Calculated properties

[DFT (r2SCAN)] WP2 (C2/m): Fermi-level density of states g(EF) in the presence of SOC = 0.24 per eV per atom, cohesive energy Ec including the spin-orbit interaction = 5.15 eV/atom
[r²SCAN+rVV10] rhombohedral Sb2Se3 (R-3m): Fermi-level density of states g(EF) in the presence of SOC = 0.00 per eV per atom
[DFT (r2SCAN)] YbPdCu4 (F-43m): Fermi-level density of states g(EF) in the presence of SOC = 1.04 per eV per atom
[DFT (r2SCAN)] Sr2PtScO6 (C2/m): Fermi-level density of states g(EF) in the presence of SOC = 0.45 per eV per atom
[DFT (r2SCAN)] UBC (uranium borocarbide) (Cmcm): Fermi-level density of states g(EF) in the presence of SOC = 0.86 per eV per atom
[DFT (r2SCAN)] Ag6PtF12 (R-3): Fermi-level density of states g(EF) in the presence of SOC = 0.37 per eV per atom
[DFT (r2SCAN)] Cu2Cr3SnS8 (R-3m): Fermi-level density of states g(EF) in the presence of SOC = 0.39 per eV per atom
[DFT (r2SCAN)] Bi3O5 (C2/m): Fermi-level density of states g(EF) in the presence of SOC = 0.10 per eV per atom
[r²SCAN+rVV10] AuCrTe4 (P2/m): Fermi-level density of states g(EF) in the presence of SOC = 0.09 per eV per atom
[DFT (r2SCAN)] cubic BaOsO3: Fermi-level density of states g(EF) in the presence of SOC = 0.41 per eV per atom
[r²SCAN+rVV10] Ta5Se2 (I4/mmm): Fermi-level density of states g(EF) in the presence of SOC = 0.62 per eV per atom
[r²SCAN+rVV10] Hg4Te3S (P-4m2): Fermi-level density of states g(EF) in the presence of SOC = 0.00 per eV per atom
[r²SCAN+rVV10] Sc3AsTe3 (P6_3/m): Fermi-level density of states g(EF) in the presence of SOC = 0.06 per eV per atom
[r²SCAN+rVV10] Ag2HgSnTe2S2 (Fmm2): Fermi-level density of states g(EF) in the presence of SOC = 0.00 per eV per atom
[DFT (r2SCAN)] TbRe2SiC (Cmcm): Fermi-level density of states g(EF) in the presence of SOC = 0.45 per eV per atom
[r²SCAN+rVV10] Sb2Se2S (R-3m): Fermi-level density of states g(EF) in the presence of SOC = 0.001 per eV per atom